First-principles data

[rev-vdW-DF2//r2SCAN+rVV10] clean molybdenum (110) surface, reaction OMe* + H* → MeOH (ligand's removal by adsorbed hydrogen; following MeOH → OMe* + H*), 1.12 nm² surface cell (remark: not checked against measurements): activation barrier = 1.82 eV, reverse barrier (from the adsorbed products) = 0.22 eV, overall barrier (largest rise from any state to a later one, desorption included) = 2.42 eV